(11-20)-oriented Ga2In2PSb3 surface (R-3m), 7.9 Å thick film by HSE06 (remark: doubtful) -> density of states within about 0.2 eV of the Fermi energy 0.239 states/eV per atom
Ba3Ge2MnO8 (P-3m1) by PBEsol+SOC -> largest atomic spin magnetic moment 4.429 Bohr magnetons, maximum magnitude of the site-projected orbital moment 0.000 Bohr magnetons
BaCuLaS3 (Pnma), Cd dopant on a Cu site (Cd_{Cu}), sublattice concentration 1/8 by r2SCAN -> a-axis lattice constant 11.39 angstrom, b-axis length 4.256 angstrom, c-axis length 11.90 angstrom, ⟨d⟩ from the doped site to its 4 NNs 2.499 angstrom, change in average atomic volume 1.088 %
(100)-oriented Rh2SiTi surface (I4/mmm), 5.9 Å thick film by HSE12s+SOC (remark: doubtful: it includes the strain energy of another functional's geometry) -> surface energy per unit area 2.5 J/m2
As2Li4Sr (R-3m) by HISS -> conduction-band effective mass 0.38 m0
Pb7Se8Sn (P-1), neutral Pb-site vacancy (V_{Pb}) (site 3 of 4), 32-atom cell, μi = μi(pure element) by PBEsol (remark: doubtful) -> defect formation enthalpy ΔHf 1.5 eV
(100)-oriented MgPb2SSe2 surface (Imm2), 6.1 Å thick film by r²SCAN+SOC -> work function Φ 4.4 eV
MgGaSnN3 (Cc), neutral Mg-on-Sn antisite, 36-atom cell by r2SCAN (remark: doubtful: the moment doesn't fit the electron count, so bands are partly filled on this k-mesh) -> net spin magnetization integrated over the cell 1.887 Bohr magnetons, largest atomic spin magnetic moment 0.582 Bohr magnetons
Ba2IP7 (P2_1/m), neutral Ba-site vacancy (V_{Ba}) (next to 1 I and 10 P), 40-atom supercell by r²SCAN+D4 (remark: doubtful) -> net spin magnetization integrated over the cell 0.001 Bohr magnetons
Nb4Se3S5 (Cm) by r²SCAN+rVV10 -> formation energy per atom -1.1 eV/atom
HfMgSc, film with its surfaces parallel to the (100) planes, roughly 8 angstroms thick by HSE12+SOC -> work function Φ 3.3 eV
In3Pd7 (C2/m) by HSE06 (remark: doubtful: it includes the strain energy of another functional's geometry) -> formation energy per atom -0.7 eV/atom
Pt2Si (I4/mmm), Li dopant on a Pt site (Li_{Pt}), sublattice concentration 1/32 by r²SCAN+SOC -> ΔE_sub 0.6 eV
(001)-oriented CsH2O2P surface (Pnma), 11.9 Å thick film by HSE06 -> surface energy per unit area 0.1 J/m2
InNiO3 (Pnma), (001) surface, 10.2 Å film by HSE06 -> net spin moment 0.2 μB/atom
(0001)-oriented alpha-Co surface (P6_3/mmc), 9.9 Å thick film by PET-OMat-S (machine-learned potential) -> surface energy per unit area 2.1 J/m2 [measured: Co (β (HCP), P63/mmc): mean surface energy = 2.1 J/m²]
Nb3Ti (Fm-3m), neutral Ti-on-Nb antisite (Ti_{Nb}) (next to 8 Nb), 32-atom simulation cell, Ti-rich chemical potentials by r2SCAN -> defect formation enthalpy ΔHf 0.2 eV
Mo3S4Se4W (Pmm2), Bi dopant on a Se site (Bi_{Se}) (next to 3 Mo), sublattice concentration 1/8 by rVV10 -> net spin magnetization integrated over the cell 0.936 Bohr magnetons, largest atomic spin magnetic moment 0.140 Bohr magnetons
Mo2STe7W2 (P3m1), Nb dopant on a W site (Nb_{W}) (next to 6 Te), sublattice concentration 1/6 by r²SCAN+rVV10 -> ΔE_sub -1.2 eV
KAuCl2 (P63/mmc) by PBEsol -> static εr 4
CaNi2Ga (P63/mmc), (10-10) surface, 7.1 Å film by PBEsol -> computed Eg 0.0 eV
Ba2AuN (R3m) by PBEsol+D3(BJ) -> hole conductivity effective mass (directional harmonic mean) 1.079 m0
Al3Ca2Mg (R-3m), Sn dopant on an Al site (Sn_{Al}), sublattice concentration 1/24 by PBEsol -> density of states within about 0.4 eV of the Fermi energy 0.557 states/eV per atom
D019 Ti3Sn (P63/mmc), Ga substituting for Sn, 1 in 6 by r2SCAN -> ΔE_sub 0.0 eV
(100)-oriented Al2CuPd6 surface (Fmmm), 6.0 Å thick film by HSE12s (remark: doubtful) -> density of states within about 0.2 eV of the Fermi energy 0.266 states/eV per atom
BrI2KSr (Cmcm) by PBEsol+D3(BJ) -> computed widest DOS gap near the Fermi level EF 3.672 eV, computed gap between the highest occupied and lowest unoccupied levels 3.672 eV
AuCuInSn3 (P3m1), As dopant on a Sn site (As_{Sn}) (site 4 of 6), sublattice concentration 1/18 by optPBE-vdW (remark: doubtful: it includes the strain energy of another functional's geometry) -> ΔE_sub 0.1 eV
MgHfZn2 (Fm-3m) by r²SCAN+SOC -> density of states within about 0.4 eV of the Fermi energy 0.304 states/eV per atom
CsRbLiSb (P21/m) by r2SCAN -> formation energy per atom -0.6 eV/atom
(100)-oriented BiCsMg surface (P4/nmm), 5.0 Å thick film by PBEsol -> computed smallest valence-to-conduction band gap at the same k-point 0.911 eV
Ir2MgSn2 (P2/c), Al dopant on a Sn site (Al_{Sn}) (4-fold site), sublattice concentration 1/12 by PET-OMat-S (machine-learned potential) -> ΔE_sub -0.6 eV
In5Sr (F-43m), Cd dopant on an In site (Cd_{In}) (6-fold site), sublattice concentration 1/20 by MACE-MPA-0 (machine-learned potential) -> ΔE_sub 0.0 eV